Q: What does r²SCAN give for BiCsO3 (#148)?
A: The volume is 20.2 Å³ per atom.